crystal & case & theory & remark & theoretical gap of the thin slab with its surface states (before the step) [eV] \\
\hline
silicon (100) surface in the 2×1 reconstruction with one hydrogen atom at each end of every dimer & etch step (*Si)2(*SiH)SiH + F2(g) → (*Si)(*SiH)SiHF + *SiF (F2 breaking the Si-Si back bond; doped with As; As in place of a subsurface Si, two bonds from the site), 1.18 nm² surface cell & HSE06-D3(BJ)//r2SCAN+rVV10 & a state is metallic, and so sensitive to the k-mesh; its electronic state is in doubt; its k-points omit Γ, so the gap may be too wide & 0.00 \\